Calculated properties

| Formula | Theory | Remark | Result |
|---|---|---|---|
| TaRu(101) contact to copper tantalum sulfide (110) | r²SCAN+rVV10 with HSE06 band edges | this method failed a lab check: a barrier's change between two metals on one substrate | Schottky barrier to the conduction band 1.39 eV; Schottky barrier to the valence band 1.45 eV |
| I-42d ZnGeAs2(110) on F-43m AlAs(110) | r²SCAN+rVV10 with HSE06 band edges | - | VBO (ZnGeAs₂ − AlAs) 0.700 eV; CBO (ZnGeAs₂ − AlAs) -0.258 eV |
| xenon(100)/germanium(110) interface, fit 2 | r²SCAN+rVV10 | - | work per unit area to separate the interface into two free surfaces 0.138 J/m2; smallest cross-interface atomic separation 3.99 Å; interfacial dipole energy -0.171 eV |
| PtTeS on HfSSe | HSE06 with r²SCAN's spin-orbit shift | - | calculated bandgap of HfSSe 1.41 eV; calculated bandgap of PtTeS 1.23 eV |
| Fm-3m Ni(100) on R-3m NaTmS2(10-14) | r²SCAN+rVV10 | - | smallest cross-interface atomic separation 2.32 Å; interfacial dipole energy 1.73 eV |
| F-43m BAs(110) on Fd-3m Lu2Ti2O7(110) | r²SCAN+rVV10 with HSE06 band edges | - | VBO (BAs − Lu₂Ti₂O₇) 3.30 eV; CBO (BAs − Lu₂Ti₂O₇) 0.780 eV |
| R-3m Ge4As2Te7(0001) on P63/mmc MoTe2(0001), fit 2 | r²SCAN+rVV10 | - | work per unit area to separate the interface into two free surfaces 0.287 J/m2; smallest cross-interface atomic separation 3.78 Å; interfacial dipole energy -0.0141 eV |
| film of Mg₃Ti on a-ZrO₂ | r²SCAN | a learned potential made the glass; this method failed a lab check: effective work function on HfO₂ | EWF 3.57 eV |